First-principles data

Task: estimate the the study of a defect in DD-RSH-CAM (on r2SCAN+rVV10's structures) result for a N substitutional on Se (N(Se)) in ZnInAl2AsSe4 [P1].
Answer: defect's acceptor level by DD-RSH-CAM, above the valence-band top 0.50 eV and defect's deepest level by DD-RSH-CAM, from the nearer band edge 0.50 eV

Task: estimate the the study of a defect in DD-RSH-CAM (on r2SCAN's structures) result for P vacancy in Zn2SnSiP4 [I-4].
Answer: defect's acceptor level by DD-RSH-CAM, above the valence-band top 1.31 eV, distance of the anion vacancy's deepest level from a band edge, by DD-RSH-CAM 0.87 eV and defect's donor level by DD-RSH-CAM, below the conduction-band bottom 1.16 eV

Task: estimate the the study of a defect in DD-RSH-CAM (with r2SCAN's lattice and size correction) result for a vacancy on the N sublattice (V(N)) in aluminum nitride.
Answer: defect's acceptor level by DD-RSH-CAM, above the valence-band top 5.45 eV, defect's deepest level by DD-RSH-CAM, from the nearer band edge 1.59 eV and anion vacancy's donor level below the conduction-band bottom, by DD-RSH-CAM 1.56 eV